Simulation summary

Crystal; Symmetry; Case; Functional; Remark; Result
GeHfO4; Cmmm; -; vdW-DF; -; "modulus of rigidity (Hill average) 105.4 GPa; VRH-averaged elastic modulus E 268.1 GPa; ν_VRH 0.272; polycrystalline longitudinal sound velocity 6.715 km/s; shear sound speed (polycrystalline) 3.758 km/s"
Cd2Mg2SeTe3; R3m; -; vdW-DF-cx; -; volume per atom 33.0 Å³/atom
InIrBe4; F-43m; -; r²SCAN; -; E_form -0.28 eV/atom
PbBaSe2; R-3m; -; PET-MAD-S 1.6 (machine-learned potential); -; "C44 35.95 GPa; ν_VRH 0.257; polycrystalline longitudinal sound velocity 3.492 km/s; shear sound speed (polycrystalline) 1.996 km/s; Debye temperature from elastic wave velocities 206.2 K"
Na2CaGeCl6; R3; -; vdW-DF-C09; doubtful; m_e* 2.45 mₑ
CuCdBaAs2; I-4m2; -; OFR2; -; DOS within ~0.2 eV of E_F 0.427 states/eV per atom
strontium hafnium selenide; P-1; -; PET-MAD-S 1.6 (machine-learned potential); -; lowest Γ-point phonon frequency excluding acoustic modes (imaginary reported as negative) 39.78 cm⁻¹
InMoHf2; P4/mmm; at 4 GPa; WC; -; lowest Γ-point phonon frequency excluding acoustic modes (imaginary reported as negative) 94.70 cm⁻¹